First-principles data

At the r²SCAN level, YRh<sub>7</sub> [Fm-3m, #225] shows a formation enthalpy of -0.3 eV atom⁻¹.
According to r²SCAN, La<sub>4</sub>Ni<sub>2</sub>Sn<sub>5</sub> [C2/m, #12] has a La 5d contribution to N(E<sub>F</sub>) in states per eV per La atom of 0.63, a La 4f contribution to N(E<sub>F</sub>) in states per eV per La atom of 0.069, a Ni 3d contribution to N(E<sub>F</sub>) in states per eV per Ni atom of 0.58, a Sn 5s contribution to N(E<sub>F</sub>) in states per eV per Sn atom of 0.028 and a Sn 5p contribution to N(E<sub>F</sub>) in states per eV per Sn atom of 0.30.
At the r²SCAN level, PtSbP [P2<sub>1</sub>3, #198] shows an average Bader charge of Pt of -0.55 e, an average Bader charge of Sb of 0.74 e and an average Bader charge of P of -0.19 e.
According to r²SCAN, Rh4Ir3Zn [C2/m] has a minimum rhodium–zinc bond distance d<sub>min</sub> of 2.64 angstrom, a closest Ir–Ir contact distance of 2.66 angstrom and a minimum rhodium–iridium bond distance d<sub>min</sub> of 2.66 angstrom.
At the r²SCAN level, Co3RhPd [Cmcm] shows an average Bader charge of Co of 0.22 e, an average Bader charge of Rh of -0.35 e and an average Bader charge of Pd of -0.31 e.
According to r²SCAN, Ca<sub>6</sub>IrAu [P-31c, #163] has an Ir 5d PDOS per atom integrated over occupied states of 9.0, an occupied Ir 5d band centre relative to E<sub>F</sub> of -2.09 eV, an Au 5d PDOS per atom integrated over occupied states of 9.9 and an occupied Au 5d band centre relative to E<sub>F</sub> of -5.00 eV.
According to r²SCAN, Mg2Ir4In2B [I4/mmm] has an average QTAIM atomic volume of Mg of 5.1 Å3, an average QTAIM atomic volume of Ir of 21.8 Å3, an average QTAIM atomic volume of In of 16.0 Å3 and an average QTAIM atomic volume of B of 7.5 Å3.
According to r²SCAN, TlAgS [Pnma, #62] has an electron effective mass along [010] of 0.20 m_e, an electron effective mass along the c axis of 0.44 m_e and an electron mass parallel to the a-axis of 1.0 m_e.